{"formula": "AlSc4N5", "sg": "R-3m", "case": "+2% biaxial strain in the (0001) plane, other dimensions held", "xc": "r²SCAN", "elastic strain energy [meV/atom]": 14.62, "average in-plane normal stress (+ tensile, − compressive) [GPa]": 10.44}
{"formula": "V3S2", "sg": "R32", "xc": "PBE", "C33 [GPa]": 268.0, "C44 [GPa]": 49.72, "direction-averaged Drude plasma frequency [eV]": 2.386, "basal-plane Drude plasma energy ħω_p [eV]": 2.004, "intraband plasma frequency ω_p (E ∥ c) [eV]": 3.008, "direction-averaged ρλ [10⁻¹⁶ Ω m²]": 14.02}